compound & space group & system & theory & (1+/1-) defect level above the top of the valence band [eV] & (1+/1-) defect level below the bottom of the conduction band [eV] \\
\hline
CsOH·3H2O & P21/c & interstitial H & HSE & 4.62 & 1.89 \\